DFT results

alpha-quartz SiO2 in P3221, B on Si's site next to C on O's site, charge -1, spin 1, about C1 symmetry, nucleus: O with 1 B at 1.47 Å and 1 Si at 1.57 Å, 2.5 Å from the atom with the most spin | HSE06 | principal ¹⁷O hyperfine value (smallest in size): -7.72 MHz | principal ¹⁷O hyperfine value (middle in size): -8.17 MHz | principal ¹⁷O hyperfine value (largest in size): -14.2 MHz | core-polarization part of the isotropic ¹⁷O hyperfine coupling: 1.57 MHz
monoclinic hafnia, point defect Ni_{i}, charge +1, spin 1/2, about Ci symmetry, nucleus: O with 1 Ni at 1.99 Å and 3 Hf at 2.11 to 2.16 Å, 1.99 Å from the atom with the most spin, mean of 2 alike | HSE06 | principal ¹⁷O hyperfine value (smallest in size): -26.4 MHz | principal ¹⁷O hyperfine value (middle in size): -26.5 MHz | principal ¹⁷O hyperfine value (largest in size): -47.6 MHz | core-polarization part of the isotropic ¹⁷O hyperfine coupling: 4.66 MHz
hafnon (hafnium orthosilicate), V_{O}-V_{Si} pair, charge -3, spin 1/2, about Cs symmetry, nucleus: O with 1 Si at 1.62 Å and 2 Hf at 2.14 to 2.24 Å, 2.14 Å from the atom with the most spin | HSE06 | principal ¹⁷O hyperfine value (smallest in size): -35.4 MHz | principal ¹⁷O hyperfine value (middle in size): -35.9 MHz | principal ¹⁷O hyperfine value (largest in size): -40.4 MHz | core-polarization part of the isotropic ¹⁷O hyperfine coupling: 0.29 MHz
alpha-aluminum oxide in R-3c, #167, point defect Cu_{Al}, charge +1, spin 1/2, about C1 symmetry, nucleus: O with 3 Al at 1.87 to 1.99 Å and 1 Cu at 1.92 Å, 1.92 Å from the atom with the most spin | HSE06 | principal ¹⁷O hyperfine value (smallest in size): -15.0 MHz | principal ¹⁷O hyperfine value (middle in size): -15.2 MHz | principal ¹⁷O hyperfine value (largest in size): -71.9 MHz | core-polarization part of the isotropic ¹⁷O hyperfine coupling: 15.0 MHz
baddeleyite (zirconium dioxide), point defect Zr_{i}, charge +3, spin 1/2, about C1 symmetry, nucleus: O with 3 Zr at 2.01 to 2.10 Å, 4.0 Å from the atom with the most spin | HSE06 | principal ¹⁷O hyperfine value (smallest in size): 1.69 MHz | principal ¹⁷O hyperfine value (middle in size): 2.11 MHz | principal ¹⁷O hyperfine value (largest in size): -6.61 MHz | core-polarization part of the isotropic ¹⁷O hyperfine coupling: 1.70 MHz
rutile titania in P42/mnm, #136, point defect V_{Ti}, charge -1, spin 1/2, about C1 symmetry, nucleus: O with 3 Ti at 1.95 to 1.97 Å, 3.45 Å from the atom with the most spin | HSE06 (remark: this charge is never the stable one; the state is in doubt) | principal ¹⁷O hyperfine value (smallest in size): -2.41 MHz | principal ¹⁷O hyperfine value (middle in size): -2.47 MHz | principal ¹⁷O hyperfine value (largest in size): -11.8 MHz | core-polarization part of the isotropic ¹⁷O hyperfine coupling: 2.42 MHz
B4 zinc(II) oxide, N_{O}-V_{O} pair, charge +2, spin 1/2, about Cs symmetry, nucleus: O with 4 Zn at 1.94 to 1.97 Å, 3.29 Å from the atom with the most spin, mean of 2 alike | HSE06 | principal ¹⁷O hyperfine value (smallest in size): 1.66 MHz | principal ¹⁷O hyperfine value (middle in size): 1.91 MHz | principal ¹⁷O hyperfine value (largest in size): -4.63 MHz | core-polarization part of the isotropic ¹⁷O hyperfine coupling: 1.50 MHz
IGZO in P2/m, #10, W_{In}-V_{Ga} pair, Ga and Zn ordered in rows, charge +1, spin 1/2, on the In site with 6 O at a mean 2.19 Å, about C1 symmetry, nucleus: O with 2 Zn at 1.96 to 1.97 Å and 1 Ga at 2.15 Å, with the most spin | HSE06 (remark: not fully relaxed) | principal ¹⁷O hyperfine value (smallest in size): 79.2 MHz | principal ¹⁷O hyperfine value (middle in size): 79.5 MHz | principal ¹⁷O hyperfine value (largest in size): -307 MHz | core-polarization part of the isotropic ¹⁷O hyperfine coupling: 110 MHz
monoclinic gallium(III) oxide, point defect V_{Ga}, charge -2, spin 1/2, on the Ga site with 4 O at a mean 1.84 Å, about Cs symmetry, nucleus: O with 2 Ga at 1.98 Å, with the most spin | HSE06 (remark: the state is in doubt) | principal ¹⁷O hyperfine value (smallest in size): 87.8 MHz | principal ¹⁷O hyperfine value (middle in size): 90.2 MHz | principal ¹⁷O hyperfine value (largest in size): -317 MHz | core-polarization part of the isotropic ¹⁷O hyperfine coupling: 116 MHz
HfZrO4 in Pc, Si on Hf's site, polar orthorhombic phase, Hf and Zr in alternate (001) planes, charge -1, spin 1/2, about C1 symmetry, nucleus: O with 1 Si at 1.69 Å and 2 Zr at 2.09 to 2.27 Å, 1.69 Å from the atom with the most spin | HSE06 | principal ¹⁷O hyperfine value (smallest in size): -29.6 MHz | principal ¹⁷O hyperfine value (middle in size): -30.0 MHz | principal ¹⁷O hyperfine value (largest in size): -49.3 MHz | core-polarization part of the isotropic ¹⁷O hyperfine coupling: 4.41 MHz
hexagonal germania, point defect N_{O}, charge +1, spin 1, about C1 symmetry, nucleus: O with 2 Ge at 1.72 to 1.77 Å, 2.79 Å from the atom with the most spin | HSE06 (remark: a lower, rearranged state exists) | principal ¹⁷O hyperfine value (smallest in size): 0.55 MHz | principal ¹⁷O hyperfine value (middle in size): 1.24 MHz | principal ¹⁷O hyperfine value (largest in size): -11.4 MHz | core-polarization part of the isotropic ¹⁷O hyperfine coupling: 3.30 MHz
rock-salt magnesia, point defect C_{O}, charge +2, spin 1, about C2v symmetry, nucleus: O with 6 Mg at 2.09 to 2.16 Å, 2.78 Å from the atom with the most spin, mean of 4 alike | HSE06 (remark: this charge is never the stable one) | principal ¹⁷O hyperfine value (smallest in size): -0.26 MHz | principal ¹⁷O hyperfine value (middle in size): -0.35 MHz | principal ¹⁷O hyperfine value (largest in size): -7.37 MHz | core-polarization part of the isotropic ¹⁷O hyperfine coupling: 1.72 MHz
antiferrodistortive STO, point defect Al_{Ti}, charge 0, spin 1/2, about C1 symmetry, nucleus: O with 1 Al at 1.91 Å, 1 Ti at 1.91 Å and 3 Sr at 2.74 to 2.78 Å, 2.62 Å from the atom with the most spin | HSE06 (remark: this charge is never the stable one; some of the distortion may be the host's own) | principal ¹⁷O hyperfine value (smallest in size): 0.00 MHz | principal ¹⁷O hyperfine value (middle in size): 0.21 MHz | principal ¹⁷O hyperfine value (largest in size): -34.9 MHz | core-polarization part of the isotropic ¹⁷O hyperfine coupling: 9.94 MHz
cubic Y2O3 in Ia-3, interstitial O, charge +1, spin 1/2, about C1 symmetry, nucleus: O with 4 Y at 2.26 to 2.35 Å, 2.85 Å from the atom with the most spin | HSE06 | principal ¹⁷O hyperfine value (smallest in size): 0.55 MHz | principal ¹⁷O hyperfine value (middle in size): 0.66 MHz | principal ¹⁷O hyperfine value (largest in size): -14.3 MHz | core-polarization part of the isotropic ¹⁷O hyperfine coupling: 4.11 MHz